{"formula": "slab model of the orthorhombic Pca21 Hf₀.₅Zr₀.₅O₂ (110) surface (free-standing, 8 cation layers)", "case": "polar axis c, Hf and Zr in alternate planes, with 1 HF taken up on each face per 37 Å² cell", "xc": "HSE06 on r2SCAN+rVV10 geometries", "remark": "not checked against measurements", "surface formation energy (mean of both faces, relative to the crystal and free HF at 0 K) [J m-2]": 0.4, "energy with respect to the bulk monoclinic (P21/c) phase and isolated HF at 0 K [meV per cation]": 188.8, "E_rel of the parent crystal (reference: bulk monoclinic P21/c) [meV per cation]": 67.1, "E_ads per HF on the clean slab (negative if exothermic) [eV]": -2.678}
{"formula": "gaseous BCl2(dmp)⁺", "case": "doublet, cation of: dichloro(3-dimethylaminopropyl)borane", "xc": "ωB97X-D3(BJ)", "min. B-Cl distance (centre to ligand) [Å]": 1.745, "maximum centre-to-ligand B–Cl distance [Å]": 1.756, "central atom–ligand distance d(B–C) [Å]": 2.127, "d(B–N) [Å]": 1.581, "smallest ∠(C–B–Cl) [deg]": 100, "widest angle at boron between B–C and B–Cl bonds [deg]": 105}
{"formula": "Ti-site-substituted SrTiO₃ in the perovskite structure (5 Sn per 8 f.u.)", "case": "one quasi-random cell, stress-free, space group P1", "xc": "DD-PBE0 on r2SCAN+rVV10 geometries", "remark": "not checked against measurements; its symmetry isn't settled", "calculated electronic band gap [eV]": 4.7}
{"formula": "Al₂O₃ (amorphous, initially bare) after 2-for-1 substitution of F for O at 9.9 O sites per square nanometer", "case": "1.11 nm² cell", "xc": "r2SCAN+rVV10", "remark": "a rebuilt layer, which a real surface needn't reach; one patch of a glass that a learned potential made; the slab may be too thin", "total number of ruptured back bonds in the cell": 3}